Ca2Ir2Ga (C2/c) | DFT-r2SCAN | field gradient Vzz (Ca): 3.91 ×10²¹ V/m² | field gradient's asymmetry (Ca): 0.74 | quadrupole coupling size (Ca): 3.86 MHz | highest NQR line (Ca): 0.778 MHz | field gradient Vzz (Ga): -9.86 ×10²¹ V/m² | field gradient's asymmetry (Ga): 0.66
Rb2FeCrF6 (I4/mmm) | r2SCAN+U | field gradient Vzz (Rb): 0.35 ×10²¹ V/m² | field gradient's asymmetry (Rb): 0.00 | quadrupole coupling size (Rb): 1.11 MHz | highest NQR line (Rb): 0.557 MHz | field gradient Vzz (Fe): 14.1 ×10²¹ V/m² | field gradient's asymmetry (Fe): 0.00
Zr3Rh2Zn (P4/mmm) | DFT-r2SCAN | field gradient Vzz (Rh): -3.72 ×10²¹ V/m² | field gradient's asymmetry (Rh): 0.00 | field gradient Vzz (Zn): 1.80 ×10²¹ V/m² | field gradient's asymmetry (Zn): 0.00 | quadrupole coupling size (Zn): 5.30 MHz | highest NQR line (Zn): 1.59 MHz
ZnCoTi(PO4)3 (R3c) | r2SCAN+U | field gradient Vzz (P): 1.84 ×10²¹ V/m² | field gradient's asymmetry (P): 0.64
C22H24CuN14O6 (P-1) | r2SCAN+rVV10 | field gradient Vzz (Cu): -5.04 ×10²¹ V/m² | field gradient's asymmetry (Cu): 0.73 | quadrupole coupling size (Cu): 26.8 MHz | highest NQR line (Cu): 14.6 MHz
Li6Sn2O7 (P-1) | DFT-r2SCAN | field gradient Vzz (Sn): 6.42 ×10²¹ V/m² | field gradient's asymmetry (Sn): 0.91
BaCaBiBr (R-3m) | r2SCAN+rVV10 | field gradient Vzz (Br): 0.55 ×10²¹ V/m² | field gradient's asymmetry (Br): 0.00 | quadrupole coupling size (Br): 4.10 MHz | highest NQR line (Br): 2.05 MHz
CrRh4Al3 (Pmmm) | DFT-r2SCAN | field gradient Vzz (Cr): 1.02 ×10²¹ V/m² | field gradient's asymmetry (Cr): 0.50 | quadrupole coupling size (Cr): 3.69 MHz | highest NQR line (Cr): 1.92 MHz
La2(CN2)3 (R-3c) | DFT-r2SCAN | field gradient Vzz (N): 1.22 ×10²¹ V/m² | field gradient's asymmetry (N): 0.37 | quadrupole coupling size (N): 0.605 MHz | highest NQR line (N): 0.510 MHz
CsLiLa2S4 (Cmcm) | r2SCAN+rVV10 | field gradient Vzz (Cs): -3.92 ×10²¹ V/m² | field gradient's asymmetry (Cs): 0.56 | quadrupole coupling size (Cs): 0.325 MHz | highest NQR line (Cs): 0.067 MHz | field gradient Vzz (Li): -0.07 ×10²¹ V/m² | field gradient's asymmetry (Li): 0.57
SrMg2PtGe (I4mm) | DFT-r2SCAN | field gradient Vzz (Sr): 6.00 ×10²¹ V/m² | field gradient's asymmetry (Sr): 0.00 | quadrupole coupling size (Sr): 44.3 MHz | highest NQR line (Sr): 7.38 MHz | field gradient Vzz (Mg): -0.89 ×10²¹ V/m² | field gradient's asymmetry (Mg): 0.56
Ag2MnSiSe4 (I-42m) | r2SCAN+rVV10 | field gradient Vzz (Si): 0.23 ×10²¹ V/m² | field gradient's asymmetry (Si): 0.08 | field gradient Vzz (Se): 25.4 ×10²¹ V/m² | field gradient's asymmetry (Se): 0.26
CaAg4As2 (R-3m) | DFT-r2SCAN | field gradient Vzz (Ca): -0.03 ×10²¹ V/m² | field gradient Vzz (As): 3.42 ×10²¹ V/m² | field gradient's asymmetry (As): 0.00 | quadrupole coupling size (As): 25.7 MHz | highest NQR line (As): 12.8 MHz
SrRh2Ga2B (P4/mmm) | DFT-r2SCAN | field gradient Vzz (Ga): -2.31 ×10²¹ V/m² | field gradient's asymmetry (Ga): 0.00 | quadrupole coupling size (Ga): 9.57 MHz | highest NQR line (Ga): 4.79 MHz | field gradient Vzz (B): 1.88 ×10²¹ V/m² | field gradient's asymmetry (B): 0.00
CeMg2H7 (P41212) | DFT-r2SCAN | field gradient Vzz (Mg): -0.42 ×10²¹ V/m² | field gradient's asymmetry (Mg): 0.80 | quadrupole coupling size (Mg): 2.04 MHz | highest NQR line (Mg): 0.557 MHz
Hf6MnP2 (P-62m) | DFT-r2SCAN | field gradient Vzz (Mn): 3.19 ×10²¹ V/m² | field gradient's asymmetry (Mn): 0.02 | quadrupole coupling size (Mn): 25.4 MHz | highest NQR line (Mn): 7.62 MHz | field gradient Vzz (P): -0.30 ×10²¹ V/m² | field gradient's asymmetry (P): 0.17